DFT results

We ran ωB97M-V//PBE0-D3(BJ) on gaseous Cu(allyl) and found that its multiplicity of the most stable spin state is 1.
When gaseous InCl2 is calculated with ωB97M-V//ωB97X-D3(BJ), the GS spin multiplicity is 2.
When gaseous PtOF2⁻ (anion of: difluorooxoplatinum) is calculated with ωB97M-V//ωB97X-D3(BJ), the GS spin multiplicity is 2.
When gaseous GaMe(SMe)⁺ (cation of: (methanethiolato)(methyl)gallium) is calculated with ωB97M-V//ωB97X-D3(BJ), the GS spin multiplicity is 1.
When gaseous [MoF4]2 is calculated with ωB97M-V//PBE0-D3(BJ) (remark: a ground state's spin is unsure), the multiplicity of the most stable spin state is 5.
When gaseous Mn2(CO)10 is calculated with ωB97M-V//PBE0-D3(BJ), the multiplicity of the most stable spin state is 1.
When gaseous [WI5]2 is calculated with ωB97M-V//PBE0-D3(BJ) (remark: a ground state's spin is unsure), the multiplicity of the most stable spin state is 3.
When gaseous NiCp(allyl) is calculated with ωB97M-V//PBE0-D3(BJ), the multiplicity of the most stable spin state is 1.
We ran ωB97M-V//ωB97X-D3(BJ) on gaseous SnH2Et⁺ (cation of: ethyldihydridotin) and found that its GS spin multiplicity is 1.
When gaseous HfI(NMe2) (name: (dimethylamido)iodohafnium) is calculated with ωB97M-V//ωB97X-D3(BJ), the GS spin multiplicity is 1.
When gaseous Mo(NtBu)2Cl⁺ (cation of: bis(tert-butylimido)chloromolybdenum) is calculated with ωB97M-V//ωB97X-D3(BJ), the GS spin multiplicity is 1.
When gaseous Ge(O)H⁺ (rearranged, cation of: hydridooxogermanium) is calculated with ωB97M-V//ωB97X-D3(BJ), the GS spin multiplicity is 1.
When gaseous GeH(SiH3) (name: hydrido(silyl)germanium) is calculated with ωB97M-V//ωB97X-D3(BJ), the GS spin multiplicity is 1.
When gaseous TaCl(OH)⁻ (anion of: chloro(hydroxo)tantalum) is calculated with ωB97M-V//ωB97X-D3(BJ) (remark: a ground state's spin is unsure), the GS spin multiplicity is 3.
When gaseous W(NMe2) (name: (dimethylamido)tungsten) is calculated with ωB97M-V//ωB97X-D3(BJ), the GS spin multiplicity is 4.
We ran ωB97M-V//ωB97X-D3(BJ) on gaseous InMe(NMe2)⁺ (cation of: (dimethylamido)(methyl)indium) and found that its GS spin multiplicity is 1.